At the HSE06 level, BaLa2Se3 (P-3m1) shows a density of states within about 0.4 eV of the Fermi energy of 0.336 states/eV per atom.

According to GGA-PBEsol, a neutral missing vanadium atom (Va(V)) in cubic V3P (Pm-3n, No. 223) (32-atom supercell) (remark: doubtful: the average over energy may be far from the value at the Fermi level itself, and can even change the other way) has a density of states within about 0.4 eV of the Fermi energy of 0.750 states/eV per atom.

According to GGA-PBEsol, a neutral missing manganese atom (V(Mn)) in tetragonal MnPt4Pd3 (I4/mmm, No. 139) (32-atom supercell) has a density of states within about 0.4 eV of the Fermi energy of 1.225 states/eV per atom, a spin polarization P close to the Fermi level of 14.70 %, a total magnetic moment per cell of 12.3 μ_B and a maximum site-projected spin moment of 3.671 μ_B.

At the optB88-vdW level, D022 VAl3 shows a density of states within about 0.4 eV of the Fermi energy of 0.286 states/eV per atom.

According to HSE06, Mg2Sc2Pd5Pt7 (I-42m) has a density of states within about 0.4 eV of the Fermi energy of 0.641 states/eV per atom and a ΔE_mix vs. P4/mmm MgScPd6 and P4/mmm MgScPt6 of 8.821 meV/atom.

At the HSE06 level, a neutral As-on-Sc antisite (next to 3 As and 3 Te) in Sc8SiAs3Te4 (R-3m) (32-atom cell) shows a density of states within about 0.4 eV of the Fermi energy of 0.300 states/eV per atom.

According to HSE06, a neutral Bi vacancy in HfZrBi (I4mm) (27-atom cell) has a density of states within about 0.4 eV of the Fermi energy of 0.667 states/eV per atom.

According to GGA-PBEsol, C15 HoPt2 has a density of states within about 0.4 eV of the Fermi energy of 2.112 states/eV per atom, a spin polarization P close to the Fermi level of -71.65 % and a maximum site-projected spin moment of 3.562 μ_B.

At the GGA-PBEsol level, orthorhombic Au5In3 (Cmcm, No. 63) shows a density of states within about 0.4 eV of the Fermi energy of 0.331 states/eV per atom.

At the GGA-PBEsol level, a neutral Mo vacancy (next to 12 Al) in Mo2PtAl9 (R3) (48-atom cell) shows a density of states within about 0.4 eV of the Fermi energy of 0.448 states/eV per atom.

According to vdW-DF-cx, La2Rh3Al (R-3m) has a density of states within about 0.4 eV of the Fermi energy of 0.443 states/eV per atom.

According to mBEEF, a neutral tellurium-on-antimony antisite defect (Te(Sb)) in rhombohedral Y8SnSb3Te4 (R-3m, No. 166) (32-atom supercell) has a density of states within about 0.4 eV of the Fermi energy of 0.377 states/eV per atom.

According to OFR2, a neutral missing oxygen atom (V(O)) in trigonal SrMnAsO6 (P312, No. 149) (27-atom supercell) has a density of states within about 0.4 eV of the Fermi energy of 0.074 states/eV per atom, a spin polarization P close to the Fermi level of 98.70 %, a total magnetic moment per cell of 8 μ_B and a maximum site-projected spin moment of 2.663 μ_B.

According to r²SCAN, a neutral missing zinc atom (V(Zn)) in tetragonal PtAu2Zn (P4/mmm, No. 123) (32-atom supercell) has a density of states within about 0.4 eV of the Fermi energy of 0.219 states/eV per atom.

At the HSE06 level, a neutral barium interstitial (Ba(i)) in rhombohedral BaMg2Ag4Zn (R-3m, No. 166) (32-atom supercell) shows a density of states within about 0.4 eV of the Fermi energy of 0.379 states/eV per atom.

According to OFR2, a neutral missing silver atom (V(Ag)) (next to 6 Ag and 6 Cu) in orthorhombic Ag6Cu5Al (Amm2, No. 38) (36-atom supercell) has a density of states within about 0.4 eV of the Fermi energy of 0.317 states/eV per atom.